DFT results

| Compound | Symmetry | System | Method | Calculated energy band gap [eV] |
|---|---|---|---|---|
| BaSn2O3 | C2/c | at 2 GPa | evGW0@PBEsol | 2.1 |
| C₉H₈BrNO | P-1 | - | rVV10 | 2.7 |